First-principles data

Formula & Space group & Case & Theory & net magnetic moment μ [μ_B/atom] \\
\hline
Bi2RuVO6 & P4/mmm, tetragonal & at p = 4 GPa & vdW-DF-C09 & 0.1 \\